niobium molybdenum cobalt boride NbMo$_2$Co$_2$B$_5$ in Cmcm, no. 63 by DFT-r2SCAN -> atomic volume 9.4 Å3/atom